CeCo4B4 [#137]
functional: r2SCAN
K0: 231 GPa

AgNbSe2 [#194]
functional: r2SCAN
ε″ (interband, 3 eV): 11
ε″ (interband, 5 eV): 10

MgMnSi2O6 [Pbca]
functional: r2SCAN+U shifted to the HSE06 gap
refractive index extrapolated to infinite wavelength: 1.68
high-frequency dielectric constant ε∞: 2.82
optical constant n at 589 nm: 1.69
birefringence in the long-wavelength limit: 0.003
refractive-index anisotropy at 589 nm: 0.003
Vd: 66
observed: MgMnSi2O6 (kanoite, P21/c): refractive index 1.717 (at 589 nm, middle principal value, natural, Mn1.02Mg0.88Fe0.10)

ZrPdAu2 [#59]
functional: r2SCAN
wavelength of the reflectance dip: 560 nm
dip reflectance: 44 %

Y2PdGa [#38]
functional: r2SCAN
hyperbolic spectral bandwidth Δ(ħω): 0.00 eV
average interband ε₂ between 800 and 2500 nm: 39

TlGeVTe3 [#11]
functional: r2SCAN+rVV10
thallium 6s occupation number per atom: 1.9
DOS-weighted average of E − EF over occupied Tl 6s states: -5.66 eV
thallium 6p occupation number per atom: 1.1
germanium 4s occupation number per atom: 1.6
DOS-weighted average of E − EF over occupied Ge 4s states: -8.21 eV
germanium 4p occupation number per atom: 2.4

Rb3Ag2MnBr8 [P-3m1]
functional: r2SCAN+U+rVV10
magnetization: 0.10 T
spin polarisation at the Fermi level: 100 %

BaRhGa3 [Imma]
functional: r2SCAN
electric field gradient Vzz at Ba: 4.64 ×10²¹ V/m²
quadrupole asymmetry parameter for barium: 0.68
size of the Ba NMR quadrupolar coupling CQ: 26.5 MHz
max. NQR freq. (Ba): 14.2 MHz
electric field gradient Vzz at Rh: -5.35 ×10²¹ V/m²
quadrupole asymmetry parameter for rhodium: 0.75

Ca2WO5 [Pnma]
functional: r2SCAN shifted to the HSE06 gap
refractive index na at 589 nm: 2.13
RI at 589 nm (along b): 2.15
refractive index nc at 589 nm: 2.14

Sc2MgSn3 [#15]
functional: r2SCAN
size of the Mg NMR quadrupolar coupling CQ: 0.828 MHz
max. NQR freq. (Mg): 0.247 MHz

Hf2Pd2InBi [#122]
functional: r2SCAN
electric field gradient Vzz at Hf: -8.78 ×10²¹ V/m²
quadrupole asymmetry parameter for hafnium: 0.98
size of the Hf NMR quadrupolar coupling CQ: 715 MHz
max. NQR freq. (Hf): 137 MHz
electric field gradient Vzz at In: -1.58 ×10²¹ V/m²
quadrupole asymmetry parameter for indium: 0.00

TlGeS2 [Pnma]
functional: r2SCAN+rVV10
ΔE_hull: 0.0 meV per atom
cohesive energy per atom: 3.61 eV atom⁻¹
density ρ: 5.58 g/cm³
energy of formation including the spin-orbit interaction: -0.425 eV atom⁻¹

NaGaOS [#26]
functional: HSE06
calculated band gap: 4.07 eV

BaCaMg2In2 [P-3m1]
functional: r2SCAN
G: 23.7 GPa
elastic modulus (E): 57.1 GPa
Poisson coefficient: 0.20
density ρ: 4.03 g/cm³
bulk modulus B: 31.3 GPa
universal anisotropy index A^U: 0.50

Ba4SrMo3O12 [#71]
functional: r2SCAN+U
size of the Sr NMR quadrupolar coupling CQ: 34.1 MHz
max. NQR freq. (Sr): 5.56 MHz

Mg5Ni4Cu [#123]
functional: r2SCAN
Fermi-level DOS projected onto Ni 3d orbitals (per eV per Ni atom): 0.40
Fermi-level DOS projected onto Cu 3d orbitals (per eV per Cu atom): 0.064

Ti3Fe2Co [P-3m1]
functional: r2SCAN
E_form: -0.29 eV atom⁻¹

Sr2Rh12Si7 [#174]
functional: r2SCAN
C11: 267 GPa
C12: 139 GPa
C13: 147 GPa
C33: 254 GPa
C44: 110 GPa

NiRh4CuAl2 [#123]
functional: r2SCAN
ωp: 4.82 eV
root mean square (RMS) electron velocity on the Fermi surface: 5.08 ×10⁵ m/s
product of electrical resistivity ρ and carrier mean free path λ: 12.4 ×10⁻¹⁶ Ω m²
plasma frequency along the direction where it is lowest: 4.62 eV
plasma frequency along the direction where it is highest: 4.92 eV
resistivity scaling figure of merit ρλ for the best axis: 11.8 ×10⁻¹⁶ Ω m²

Y2MnIr3Si4 [P-4m2]
functional: r2SCAN
C11: 213 GPa
C12: 126 GPa
C13: 135 GPa
C33: 245 GPa
C44: 70.5 GPa
C66: 46.8 GPa

Al3BN4 [Cm]
functional: GW (G0W0 from r2SCAN)
calculated smallest direct gap: 5.96 eV
renormalisation factor Z at the valence-band maximum: 0.80
spectral weight of the quasiparticle peak at the CBM: 0.83

NiZrSe2 [#10]
functional: r2SCAN
K0: 87 GPa

Ba2PtZn3 [#69]
functional: r2SCAN
C11: 50.8 GPa
C12: 28.0 GPa
C13: 28.1 GPa
C22: 65.5 GPa
C23: 37.6 GPa
C33: 66.7 GPa

AgAu6Sn [#187]
functional: r2SCAN
tin 5p occupation number per atom: 2.9
DOS-weighted average of E − EF over occupied Sn 5p states: -4.46 eV

Pr4As3 [I-43d]
functional: r2SCAN+rVV10
ωp: 2.52 eV
root mean square (RMS) electron velocity on the Fermi surface: 2.58 ×10⁵ m/s
product of electrical resistivity ρ and carrier mean free path λ: 21.0 ×10⁻¹⁶ Ω m²

RuOF [P42/m]
functional: r2SCAN
E_form: -1.39 eV atom⁻¹

Sr3ZnRu2O9 [#14]
functional: r2SCAN
average volume per atom: 12.2 Å³/atom

Ba2MgIn3Sn4 [#115]
functional: r2SCAN
K0: 41 GPa

CaRu4B4 [#86]
functional: r2SCAN
free-carrier plasma energy without interband screening: 2.24 eV
minimum Drude plasma frequency over polarization directions: 2.02 eV
energy of the lowest plasmon mode: 20.91 eV
solar absorptance at zero transmittance: 49 %
visible light transmittance of a 10 nm film: 23 %
hyperbolic spectral bandwidth Δ(ħω): 0.00 eV

Li4Ba3Si2N6 [#12]
functional: r2SCAN
shortest Si–N distance: 1.74 Å
shortest Li–N distance: 2.05 Å
shortest Ba–N distance: 2.72 Å

Nb2WMn [#123]
functional: r2SCAN
ε″ (interband, 0.5 eV): 79
ε″ (interband, 0.75 eV): 59
ε″ (interband, 1 eV): 55
ε″ (interband, 1.25 eV): 46
ε″ (interband, 1.5 eV): 42
ε″ (interband, 2 eV): 29

Pt2RhGa [#69]
functional: r2SCAN
DOS at the Fermi level (SOC included): 0.66 per eV per atom